| Compound | Symmetry | System | Theory | Remark | Result |
|---|---|---|---|---|---|
| BaMg2LaFe | P4/mmm, tetragonal | - | SevenNet-l3i5 (machine-learned potential) | - | mean atomic volume 30.1 A^3/atom |
| MgSiO3 post-perovskite | Cmcm | -3% biaxial strain in the (001) plane, other dimensions held | SCAN+rVV10 | - | median of the optical transition energies 15.19 eV |
| Cd4N3 | I4/mmm, tetragonal | - | PBEsol | - | theoretical band-gap energy 0.00 eV |
| Cr2Co3Ir3 | Fmmm | +0.75% uniaxial strain along [100] | PBEsol | doubtful | total magnetic moment per atom 0.13 μB/atom |
| Cr5Ir | P4/mmm, tetragonal | biaxial ε_∥ = -2%, (100) plane | r2SCAN | doubtful | density of states within about 0.2 eV of the Fermi energy 0.769 states/eV per atom; degree of spin polarisation around E_F 85.85 %; largest atomic spin magnetic moment 2.683 μ_B; strain energy 9.872 meV/atom; average in-plane normal stress (+ tensile, − compressive) -6.133 GPa |
| C20H28Cl2O4 | P2_1/c, monoclinic | - | rVV10 | - | ΔE_f -0.29 eV atom⁻¹ |
| Co3Pd5 | P4/mmm | - | HSE06 | - | total magnetic moment per atom 1.03 μB/atom |
| Sc4ZrFe5 | P4/mmm, tetragonal | - | r2SCAN | - | total magnetic moment per atom 0.63 μB/atom |
| LaInZnTeSe2 | Pm | - | r2SCAN | - | unit-cell parameter a 9.335 Å; b lattice parameter 4.324 Å; length of lattice vector c 9.896 Å; crystallographic density D_x 5.165 g cm⁻³; avg. NN distance r_NN 2.807 Å; β angle of the conventional unit cell 103.3 ° |
| TiW3C2N2 | P3m1, trigonal | - | PET-OMat-S (machine-learned potential) | - | incompressibility 327 GPa |
| MgCdRh8Zn4Sn2 | I4/mmm | - | SevenNet-l3i5 (machine-learned potential) | - | second-order elastic constant C44 65.10 GPa; polycrystalline Poisson's ratio ν (Hill average) 0.407; speed of sound (longitudinal, polycrystalline) 4.636 km/s; transverse wave speed c_T in a polycrystalline solid 1.833 km/s; θ_D^el 249.9 K |
| Fe4B3 | C2/c, monoclinic | - | MACE-MPA-0 (machine-learned potential) | - | mean atomic volume 8.5 A^3/atom |
| NaHSe | P4mm, tetragonal | - | M06-HF | - | imaginary part of the refractive index at 589 nm 0.000; imaginary part of the refractive index at 193 nm 0.000 |
| W2VSe4Te2 | P3m1, trigonal | - | rVV10 | - | ΔE_f -0.34 eV atom⁻¹ |
| Se | Cmme, orthorhombic | P = 1.5 GPa | r²SCAN+D3(BJ) | - | largest Se–ligand distance in the first coordination shell 2.154 Å; volume change -8.294 % |
| Ba4SSe3 | R-3m, rhombohedral | - | r2SCAN | - | second-order elastic constant C13 28.82 GPa; second-order elastic constant C33 62.69 GPa; second-order elastic constant C44 30.97 GPa; polycrystalline Poisson's ratio ν (Hill average) 0.255; speed of sound (longitudinal, polycrystalline) 3.882 km/s; transverse wave speed c_T in a polycrystalline solid 2.227 km/s |